PdP$_{2}$ (palladium diphosphide) (space group C2/c), (100) face, slab thickness = 5.9 Å | r2SCAN meta-GGA | ionization energy 5.1 eV
SiO2 (space group Pna21), (010) surface, 7.1 Å film | GGA-PBEsol | ionization energy 8.0 eV; vs measured: SiO2 (amorphous): ionisation energy 9.4 eV
ordered InTe$_{0.5}$S$_{0.5}$ (space group Pmn2$_{1}$), (100) face, slab thickness = 4.3 Å | GGA-PBE | ionization energy 5.5 eV
ordered Sc$_{0.6}$Al$_{0.4}$N (space group Immm), (010) face, slab thickness = 4.4 Å | r2SCAN meta-GGA | ionization energy 3.9 eV
tetragonal gamma-lithium aluminate, (001) face, slab thickness = 6.3 Å | GGA-PBEsol | ionization energy 6.4 eV
roquesite (copper indium sulfide), (110) face, slab thickness = 5.8 Å | GGA-PBEsol | ionization energy 5.2 eV; vs measured: CuInS2 (I-42d): ionisation energy 5.05 eV
GaP, (110) film, about 10 Å thick | GGA-PBE | ionization energy 5.3 eV
LaSi2NbO8 (space group I-4m2), (100) surface, 3.4 Å film | HSE06@PBE | ionization energy 7.9 eV
ordered Sn$_{0.5}$Ge$_{0.5}$O$_{2}$ (space group Cmmm), (100) face, slab thickness = 12.9 Å | PBE+D3(BJ) | ionization energy 7.8 eV
YScInN3 (space group Imm2), (010) surface, 9.4 Å film | GGA-PBEsol | ionization energy 3.9 eV
BaAgAs (space group P63/mmc), (11-20) surface, 9.1 Å film | r2SCAN meta-GGA | ionization energy 3.4 eV
GeSi$_{5}$ (space group I$\bar{4}$m2), (100) face, 3.9 Å thick hydrogen-passivated film | GGA-PBEsol | ionization energy 5.0 eV